Computed values

- CdHg4STe4 (Cm): Stillinger-Weber (force field) transverse sound velocity vt of the polycrystalline aggregate 1.454 km/s, Debye characteristic temperature from elastic data 153.6 K
- Ir2Ni3PdSi3 (Amm2): PET-OMat-S (machine-learned potential) transverse sound velocity vt of the polycrystalline aggregate 2.639 km/s, Debye characteristic temperature from elastic data 379.7 K
- Al2Cd2InO8Sc (Pm): MACE-MPA-0 (machine-learned potential) transverse sound velocity vt of the polycrystalline aggregate 2.768 km/s, Debye characteristic temperature from elastic data 401.2 K
- Cd4STe5Zn2 (P1): PET-MAD-S 1.6+D3(BJ) (machine-learned potential) transverse sound velocity vt of the polycrystalline aggregate 1.722 km/s, Debye characteristic temperature from elastic data 184.4 K
- Nb2O15Ta4 (Cm): MACE-MPA-0 (machine-learned potential) transverse sound velocity vt of the polycrystalline aggregate 2.600 km/s, Debye characteristic temperature from elastic data 365.1 K
- AlGa2N8Nb3 (Pm): SevenNet-l3i5 (machine-learned potential) transverse sound velocity vt of the polycrystalline aggregate 2.615 km/s, Debye characteristic temperature from elastic data 361.4 K
- Al2Ga4P3Sb3 (Cm): MACE-MPA-0 (machine-learned potential) transverse sound velocity vt of the polycrystalline aggregate 2.759 km/s, Debye characteristic temperature from elastic data 312.9 K
- Zn2SiGeP4 (I-4): PET-OMat-S (machine-learned potential) transverse sound velocity vt of the polycrystalline aggregate 3.803 km/s, Debye characteristic temperature from elastic data 462.4 K